Calculated properties

hydroxylated α-cristobalite SiO2(101) with 4.9 single silanols per nm², reaction O-H* + O-HfCl3* → (O)2HfCl2* + HCl (later ligand exchange; following O-H* + HfCl4 → O-HfCl3* + HCl; the grafted Hf is bonded to one O and one OH of the surface), surface cell area 1.63 nm² by ωB97M-V//r2SCAN+rVV10 (remark: r2SCAN+rVV10 missed its lab check on barriers) → activation energy E_a 0.81 eV, activation energy of the reverse reaction starting from the adsorbed products 0.27 eV, E_a,overall incl. desorption (largest energy increase from any state to a later one) 0.81 eV
otherwise H-terminated Si(110), reaction GeH3SiH3(g) → GeH3* + SiH3* (dissociative adsorption) at two bonded surface atoms (bare Si and bare Si), 1.25 nm² surface cell by HSE06-D3(BJ)//r2SCAN+rVV10 (remark: r2SCAN+rVV10 missed its lab check on barriers; a lower path may exist) → activation energy from the adsorbed state 0.70 eV, transition-state energy relative to the separated reactants 0.00 eV, activation energy of the backward reaction 2.77 eV, effective activation barrier E_eff (maximum height of any state above any preceding state) 0.70 eV
a-Si3N4 surface model with 4.3 NH2 sites and 4.3 NH sites per nm², etch step (*N)2(*NH)Si(NH2) + H2O(g) → (*N)(*NH)Si(NH2)(OH) + *NH (H2O breaking the Si-N back bond (to *N)), surface Si with pre-reaction bonds to N of 1.71, 1.71, 1.81 and 1.85 Å, of which the 1.85 Å one breaks, lateral cell area 1.16 nm² by RPBE//r2SCAN+rVV10 (remark: r2SCAN+rVV10 missed its lab check on barriers; a higher saddle may lie on the way; its edge-sharing tetrahedra may be unusually reactive; one patch of a glass that a learned potential made; one site of one small amorphous model; the surface is metastable, as it has a lower form) → activation energy from the adsorbed state 1.56 eV, transition-state energy relative to the separated reactants 1.37 eV, reverse activation barrier 2.79 eV
hydrogen-covered silicon (001) 2×1 surface, reaction SiHCl3(g) + H* → SiHCl2* + HCl(g) (exchange with a surface group; the two bonds swap partners) at a surface Ge atom next to Ge, surface cell area 2.36 nm² by ωB97M-V//r2SCAN+rVV10 (remark: not checked against measurements) → activation energy from the adsorbed state 2.01 eV, transition-state energy relative to the separated reactants 1.62 eV, activation energy of the reverse reaction starting from the adsorbed products 1.41 eV, E_a,overall incl. desorption (largest energy increase from any state to a later one) 2.01 eV
Ru(0001) with 8.9 F per nm² on its terrace, etch step *RuO + *F → RuOF(g) (the Ru is an adatom, and takes F from the terrace), 1.01 nm² cell by r2SCAN+rVV10 (remark: not checked against measurements; a structure isn't fully relaxed) → reaction barrier with respect to the path's starting point 0.02 eV, E_a,rev (from the adsorbed products) 1.10 eV
bare Mo(110) surface, reaction CHO2* → CHO* + O* at a full inhibitor layer of HCOOH (bound by HCOOH → CHO2* + ½ H2; 7.2 per nm²), 1.54 nm² surface unit cell by optB88-vdW//r2SCAN+rVV10 (remark: r2SCAN+rVV10 missed its lab check on layers' densities and losses) → reaction barrier 1.69 eV
amorphous Al2SiO5, reaction Si-O + H2O → Si-OH + H-O of one molecule with one Si-O bond, at one 1.66 Å bond picked as typical, with the attacked Si bonded to 4 O, and the leaving O to 1 Si and 2 Al at angles of 106° and 116° to the bond by PBE0-D3(BJ) on r2SCAN+rVV10 geometries (remark: barely checked against measurements; a learned potential made the glass; other bonds change too; probably about 0.2 eV too low, to judge by coupled cluster on molecules; the search is unsure in glasses with a metal; the highest of 2 saddles; includes the molecule's move from another atom, where it may react more easily; the attacked bond doesn't fully break; a higher saddle may lie on the way) → ΔE‡ relative to the molecule's lowest minimum beside the bond 2.12 eV
bare W(110) surface, reaction Hhfac → C5HF6O2* + H* (by C-H scission; Hhfac = hexafluoroacetylacetone (enol)), 1.13 nm² surface unit cell by rev-vdW-DF2//r2SCAN+rVV10 (remark: r2SCAN+rVV10 missed its lab check on barriers) → activation barrier from the adsorbed state 1.17 eV, transition-state energy relative to the separated reactants -2.02 eV
amorphous HfO2 with 6.7 OH per nm², carrying the product of MoF6 → MoF5* + F* (with one of the surface's O pulled off it and onto the Mo in the product's settled form), reaction MoOF5* + H2 → MoHF5(OH)*, 1.19 nm² cell by r2SCAN+rVV10 (remark: not checked against measurements; one patch of a glass that a learned potential made; the precursor's own reaction is doubtful) → activation barrier from the adsorbed state 1.98 eV, transition-state energy relative to the separated reactants 1.90 eV, reaction energy to the adsorbed products, relative to the separated reactants 0.92 eV